Calculated properties

Compound & System & Method & Remark & Free-surface segregation energy from an interstitial site in bulk IrAl (negative if bound), solute on the IrAl fracture surface [eV] \\
\hline
interstitial H at the coincidence interface of IrAl(110) with Ta-terminated WC-type TaN(0001) & one solute atom per 1.14 nm², matched at 9:16 surface cells, rotated by 5.9°, TaN strained by -0.4% and -4.2% & r²SCAN & not checked against measurements; an idealized interface, with no sites tried inside the TaN; the host has moments that may be an artifact; the conductor would break within itself first & -2.45 \\